DFT results

Formula  Symmetry  Case  experimental value  Method  Remark  Computed band gap [eV]
rhombohedral MoS2  -  +1.2% shear strain between [1-100] and [0001]  -  RS-DDH  -  1.44
As2 Ca1 Mg1 Sr1  Cmc2_1, orthorhombic  -  -  HSE06  -  1.63
Cu2 Mg2 P4 Sr3  P-3m1, trigonal  -  -  HSE06  -  1.06
Ba3 S1 Te2  P-3m1, trigonal  -  -  M08-HX  -  4.18
Co3N  P6322  -2.25% biaxial strain in the (11-20) plane  -  HISS  doubtful: the cell isn't fully relaxed  0.00
MoPd4  I4/m  +2% biaxial strain in the (001) plane  -  HSE06  -  0.00
As2 Be1 Cs1 K2 Rb1  R3m, rhombohedral  -  -  HSE06  -  1.31
ordered CuIn0.5Al0.5Se1.5S0.5  P1, triclinic  -  -  r2SCAN  -  0.80
Ga1 H3  Immm, orthorhombic  on the lattice of AlH3  -  optB88-vdW  -  0.00
Br3 I1 In1 K1 Rb2  Pm, monoclinic  -  -  PBEsol  -  2.90
bixbyite In2O3  Ia-3, cubic  -1.5% biaxial strain in the (111) plane  unstrained In2O3 (cubic bixbyite, Ia-3): optical gap = 3.75 eV  r2SCAN+D3(BJ)  -  1.73
Pt1 V1  P4/mmm, tetragonal  -  -  HISS  -  0.00
ordered In0.5Ga0.5Sb0.75As0.25  P3m1, trigonal  +3% biaxial strain in the (0001) plane, other dimensions held  -  PBEsol  -  0.00
Gd3ZrO  P-4m2  -4.5% uniaxial strain along [001], other dimensions held  -  PBEsol  -  0.00
C1 Mg1 Y3  Pm-3m, cubic  -  -  WC+SOC  -  0.00
Be1 Cd1 Se2  Cm, monoclinic  -  -  HSE06  -  2.48